{"formula": "ScNi2B2C", "sg": "I4/mmm", "xc": "r2SCAN meta-GGA", "Fermi-level density of states [per eV per atom]": 0.54}
{"formula": "TaFe2Ir", "sg": "P4/mmm", "xc": "r2SCAN meta-GGA", "Fermi-level density of states [per eV per atom]": 0.59}
{"formula": "Ag8Te", "sg": "I4/mmm", "xc": "r2SCAN meta-GGA", "Fermi-level density of states [per eV per atom]": 0.27}
{"formula": "AcPtSn2", "sg": "Cmcm", "xc": "r2SCAN meta-GGA", "Fermi-level density of states [per eV per atom]": 0.38}
{"formula": "Co2PdGe2", "sg": "P4/mbm", "xc": "r2SCAN meta-GGA", "Fermi-level density of states [per eV per atom]": 0.48}
{"formula": "Y4BSeS2", "sg": "I-4m2", "xc": "r2SCAN meta-GGA", "Fermi-level density of states [per eV per atom]": 0.24}
{"formula": "ScIn2", "sg": "I4_1/amd", "xc": "r2SCAN meta-GGA", "Fermi-level density of states [per eV per atom]": 0.56}
{"formula": "Y3Mg3PtCuAu", "sg": "P-6", "xc": "r2SCAN meta-GGA", "Fermi-level density of states [per eV per atom]": 0.76}
{"formula": "Pt3Cu2", "sg": "R-3m", "xc": "r2SCAN meta-GGA", "Fermi-level density of states [per eV per atom]": 0.79}
{"formula": "Y2Ni4Ge3Si", "sg": "P-4m2", "xc": "r2SCAN meta-GGA", "Fermi-level density of states [per eV per atom]": 0.52}
{"formula": "Hf2RuZn", "sg": "P4/mmm", "xc": "r2SCAN meta-GGA", "Fermi-level density of states [per eV per atom]": 0.28}
{"formula": "RhIrCu", "sg": "P63mc", "xc": "r2SCAN meta-GGA", "Fermi-level density of states [per eV per atom]": 0.83}
{"formula": "La2ScSi2", "sg": "P4/mbm", "xc": "r2SCAN meta-GGA", "Fermi-level density of states [per eV per atom]": 0.59}
{"formula": "La2Ir5B4", "sg": "Fmmm", "xc": "r2SCAN meta-GGA", "Fermi-level density of states [per eV per atom]": 0.26}
{"formula": "TiV2Rh", "sg": "F-43m", "xc": "r2SCAN meta-GGA", "Fermi-level density of states [per eV per atom]": 0.60}
{"formula": "Pd3Au2Ga8", "sg": "Cmmm", "xc": "r2SCAN meta-GGA", "Fermi-level density of states [per eV per atom]": 0.29}